DFT results

[PBEsol] Fe2PtAl3 (space group P4/mmm), neutral Fe vacancy, 24-atom cell: near-Fermi-level density of states (DOS, window half-width ≈ 0.4 eV) = 0.734 states/eV per atom, spin polarization around the Fermi energy = -3.45 %, total spin moment ms of the cell = 0.246 μ_B, largest on-site spin moment = 0.082 μ_B
[HSE06] WRhAl2 (space group Cmmm): near-Fermi-level density of states (DOS, window half-width ≈ 0.4 eV) = 0.369 states/eV per atom
[MGGAC] CuGaAl (space group P4/nmm), neutral missing Ga atom (VGa), 24 atoms/cell: near-Fermi-level density of states (DOS, window half-width ≈ 0.4 eV) = 0.321 states/eV per atom
[r2SCAN+SOC] MgTiGa₂ (space group P4/mmm), neutral Ti antisite on the Ga site (TiGa), 32 atoms/cell: near-Fermi-level density of states (DOS, window half-width ≈ 0.4 eV) = 0.453 states/eV per atom
[HSE06] IrSn (space group P3̄m1), Zr incorporated on the Sn sublattice (ZrSn), 1 in every 18 substituted: near-Fermi-level density of states (DOS, window half-width ≈ 0.4 eV) = 0.309 states/eV per atom
[r2SCAN] Nb₄TaIr₁₁ (space group P4/mmm), intermediate pair: near-Fermi-level density of states (DOS, window half-width ≈ 0.4 eV) = 0.489 states/eV per atom, defect–defect interaction energy (negative if attractive) = -0.292 eV
[PBEsol] hexagonal Mn₃Sn (space group P6₃/mmc), Si incorporated on the Sn sublattice (SiSn), 1 in every 6 substituted: near-Fermi-level density of states (DOS, window half-width ≈ 0.4 eV) = 1.248 states/eV per atom, spin polarization around the Fermi energy = 31.32 %, total spin moment ms of the cell = 29.16 μ_B, largest on-site spin moment = 1.776 μ_B
[r2SCAN+SOC] La2PdAgGe2 (space group P-6m2), neutral N interstitial, 24-atom cell: near-Fermi-level density of states (DOS, window half-width ≈ 0.4 eV) = 0.542 states/eV per atom